Calculations on the Si(N)-H(i) complex in β-Si3N4 (defect charge 0, N site with CN = 3, host d(N–Si) = 1.73–1.74 Å) with r2SCAN meta-GGA (remark: such values missed their lab check) yield an initial-state N 1s BE shift vs. the perfect crystal (avg. of 2 atoms, 2.7 Å from defect center) of -0.17 eV, an initial-state N 1s BE shift vs. the perfect crystal (avg. of 2 atoms, 2.8 Å from defect center) of -0.06 eV, an initial-state N 1s BE shift vs. the perfect crystal (avg. of 2 atoms, 3.1 Å from defect center) of 0.09 eV, an initial-state N 1s BE shift vs. the perfect crystal (avg. of 2 atoms, 3.3 Å from defect center) of -0.06 eV, a N 1s EB(defective) − EB(pristine) in the initial-state picture for an atom 3.8 Å from the defect centre of 0.08 eV and an initial-state N 1s BE shift vs. the perfect crystal (avg. of 2 atoms, 4.3 Å from defect center) of 0.20 eV.
Calculations on an isolated system of one neutral tellurium atom and one neutral thallium atom (lowest-energy state found, classical scattering from the repulsive branch, Tl incident on Te at rest, as a function of laboratory energy) with scalar-relativistic r2SCAN (remark: not checked against measurements) yield a Sn at 260 eV of 734 eV Å², a Sn at 781 eV of 1460 eV Å², a Sn at 2602 eV of 2860 eV Å² and a Sn at 7805 eV of 4780 eV Å².
Calculations on the Bi(Si)-N(i) complex in diamond cubic Si in Fd-3m (charge +2, Cs symmetry, local vibrational mode: the 2nd highest of 3) with r2SCAN meta-GGA yield a mode frequency (harmonic) of 848 cm-1, a vibrational wavenumber in the harmonic approximation using a cell with 64 sites and a single k point of 864 cm-1 and a harmonic frequency ω with nitrogen-15 substituted for the defect's nitrogen-14 atom of 826 cm-1.
Calculations on a rearranged form of fluorinated β-Ga2O3(010), with terminal F and bridging F, after replacing 2.2 O per nm² by 2 F each (lateral cell area of 1.37 nm²) with HSE06//r2SCAN+rVV10 (remark: a rebuilt layer, which a real surface needn't reach) yield a valence band maximum of the slab's upper half relative to vacuum of -10.70 eV and an E_LUMO − E_vac for the upper half of the slab of -5.24 eV.
Calculations on an H atom (neighbours Ga at 1.54 Å (which has 3 O); nearest O at 2.50 and 2.73 Å) at interstitial H (charge -1; as H on metal; nearest metals Ga at 1.5 Å, Ga at 2.5 Å, Ga at 2.6 Å, Zn at 3.2 Å and Ga at 3.4 Å) in amorphous InGaZnO4 of low density (5.53 g/cm³) with LAK on r2SCAN geometries (remark: such values missed their lab check, which had only other elements; a learned potential made the glass; usually not the lowest form at this charge; includes a lasting rearrangement of the glass) yield a ²H quadrupole coupling constant C_Q of 0.090 MHz and a quadrupolar asymmetry of 0.07.
Calculations on CH3C/NiSi(111), Ni/Si-terminated surface (simulation cell of 1.16 nm² in the surface plane) with optB88-vdW//rev-vdW-DF2 (remark: not checked against measurements; the surface itself rearranges; at best metastable in rev-vdW-DF2; a forced packing, past saturation) yield an adlayer formation energy per adsorbate at 11.2/nm², with gaseous CH4 and H2 as reference states of 2.70 eV.
Calculations on Si-Cl cleavage by H2O(l) in SiCl3-Cl (associative mechanism, in pure water, 3 extra water molecules treated explicitly) with LC-ωPBE-D3(BJ)/SMD//B3LYP-D4 (remark: this method missed its lab check; the change with temperature is unreliable) yield a log₁₀(k_TST/s⁻¹) per bond (pure H₂O, 80 °C) of 4.2 and a log₁₀(k_TST/s⁻¹) per bond (pure H₂O, 160 °C) of 4.5.
Calculations on the gas-phase dissociative electron attachment e⁻ + Te(SiMe3)2 → Te(SiMe3)⁻ + SiMe3 with B2GP-PLYP-D3(BJ)//ωB97X-D3(BJ) (remark: not checked against measurements) yield an Eth (thermochemical, 0 K) of 0.86 eV.
Calculations on the reaction of [GeF4(OH)2]²⁻ with HF in water to give [GeF5(OH)]²⁻ and H2O with r2SCAN-D4/SMD//B3LYP-D4 with no outer waters (remark: not checked against measurements, and ωB97M-V/SMD's mean absolute error on binding constants is 8.1 log units) yield a log K at 25 °C of 9.8.
Calculations on scission of Ni(CH2CHCH2)2* into Ni(CH2CHCH2)(CH2CHCH)* and H* on the (100) face of the δ phase of Ni2Si terminated by Ni (axes b < a < c) with rev-vdW-DF2 (remark: this method puts whole depositions too far uphill) yield a ΔrE for separately adsorbed species of 0.10 eV.
With r2SCAN meta-GGA, we obtain for the Σ3 (112)[1-10] symmetric tilt grain boundary in bcc Mo (0 K tensile test normal to the GB at fixed cross section, bicrystal model with 20 sites, 2.7 Å smallest width and 13 Å GB spacing, plane waves up to 450 eV, elongation relative to the clean bicrystal, tension positive) a normal stress at 18% strain of 38.3 GPa, a normal stress at 21% strain of 40.5 GPa and a normal stress at 21.75% strain of 40.6 GPa.
With one-shot HSE06 on r2SCAN+rVV10 orbitals and geometries, we obtain for a substrate-free HfO2 film with a thickness of 4 cation layers, cut parallel to the (111) plane of the polar Pca21 crystal (polar axis ∥ c, H2O adsorbed on both sides (4 per side per 45 Å² cell), the positive side losing 1 H⁺ per cell to the negative side) (remark: not checked against measurements; some molecules are loosely bound and turn easily; sensitive to the arrangement of H; the k-mesh can miss a band edge) an electron affinity χ of the positively poled surface, referenced to the bulk conduction band minimum of 0.75 eV and an EA (bulk band edge, negative polar face) of -0.19 eV.
With r2SCAN meta-GGA, we obtain for monoclinic (P21/c) Hf0.5Zr0.5O2 with uncompensated vacancies on 1.56% of the O sites (clamped to the polar phase's (111) plane at +2% biaxial strain, in its own lowest orientation, one quasi-random Hf16Zr16O63 cell) (remark: not checked against measurements) a mean static k value at fixed strain of 20.2, an out-of-plane static dielectric constant (constant strain, long axis ~55° and twofold axis ~55° from the film normal, normal inside the obtuse angle) of 20.9, a mean electronic dielectric constant of 5.04, a minimum principal static dielectric constant (clamped, constant strain) of 16.6, an intermediate principal static dielectric constant at constant strain of 21.6 and a largest principal static εr at constant strain of 22.3.
Calculations on Te-site Mo in free-standing 2H-MoTe2 single layer with r2SCAN+rVV10+SOC (remark: such values missed their lab check) yield a (0/-) thermodynamic transition level above the valence band edge of 0.74 eV, a (0/-) thermodynamic transition level below the conduction band edge of 0.30 eV, a Fermi-level position of the 0/-1 charge-state transition, with the vacuum level as zero of -4.20 eV, a (-/2-) thermodynamic transition level above the valence band edge of 1.56 eV, a (-/2-) thermodynamic transition level below the conduction band edge of -0.52 eV and a Fermi-level position of the -1/-2 charge-state transition, with the vacuum level as zero of -3.39 eV.
With ωB97M-V//ωB97X-D3(BJ), we obtain for gaseous AsH(SiMe3) (name: hydrido(trimethylsilyl)arsenic) (remark: not checked against measurements) an adiabatic EA of 1.54 eV.
With HSE06 ΔSCF on r2SCAN+rVV10 geometries, we obtain for a surface O atom (bonded to 2 Al, and to Hf of the adsorbate; accepting an H bond from O; level with the adsorbate-free surface's top heavy atom) beside the adsorbed product of the step O-H* + HfCl4 → O-HfCl3* + HCl on hydroxyl-terminated α-Al2O3(0001) at a bridging OH coverage of 15.3 nm⁻² (at a coverage of 0.73/nm²) (remark: its lab check passed, but had no case like this; the product may have lower forms) an O 1s BE (vs. E_vac of the adsorbate-free surface, one-point calibration to experiment) of 534.07 eV and a ΔEB(O 1s) relative to the substrate line of -0.09 eV.
Calculations on amorphous AlN with one added Ru atom (mean over the most stable site of each cell) with DD-PBE0 on r2SCAN geometries (remark: not checked against measurements; a learned potential made the glass) yield a (2+/+) thermodynamic transition level above the valence band edge of 1.43 eV, a (+/0) thermodynamic transition level above the valence band edge of 1.90 eV and a (0/-) thermodynamic transition level above the valence band edge of 2.70 eV.
Calculations on 3-atom ruthenium cluster on the (111) surface of platinum (unreacted adsorbed state) with r2SCAN+rVV10 (remark: this method missed its lab check; the program warned about an electronic state; the heaped form may be barely stable, or a saddle; its magnetic state differs between methods) yield an energy of the heaped or upright form less the flat-lying form of 1.87 eV.
With rev-vdW-DF2, we obtain for splitting of CH2NH2* into co-products CH2* and NH2* on the (10-11) face of ruthenium a d(C–N) at the transition state for the bond being cleaved of 1.89 Å, a rigid-slab imaginary frequency at the first-order saddle point, given as a positive number of 555 cm-1, a q_ads(TS), net Bader charge of -0.37 e and a change in forward activation energy on including zero-point energy of -0.12 eV.
Calculations on the gas-phase dissociation PPhCl2⁻ → PCl2 + Ph⁻ with ωB97M-V//ωB97X-D3(BJ) (remark: not checked against measurements) yield a 0 K dissociation energy of 3.36 eV.
With B2GP-PLYP-D3(BJ)//ωB97X-D3(BJ), we obtain for the gas-phase reaction e + POBr3 → POBr2 + Br⁺ + 2e (remark: not checked against measurements) an Eth (thermochemical, 0 K) of 14.45 eV.
With optB86b-vdW on r2SCAN geometries, we obtain for interstitial Al in Ta4N5 in I4/m (remark: not checked against measurements) an E_sol(Al) vs. bulk Al of 0.25 eV.
Calculations on the gas-phase bond fission of TaF2Cl2 yielding TaFCl2 + F with CCSD(T)//ωB97X-D3(BJ) (remark: not checked against measurements; a ground state's spin is unsure) yield a bond dissociation energy (BDE) at 0 K of 5.78 eV.
With HSE06-D3(BJ)//r2SCAN+rVV10, we obtain for (cyclopentadienyl)tris(dimethylamido)hafnium adsorbed on a full inhibitor layer of 1,3-dimethylimidazol-2-ylidene (bound by IMe + H* → C5H9N2*; 0.7 per nm²) on a-SiO2 with a surface OH coverage of 4.1 per nm² (lateral cell area: 1.45 nm²) (remark: not checked against measurements; one patch of a glass that a learned potential made; the slab has a lower form) a molecular adsorption energy (negative if bound) of -0.67 eV.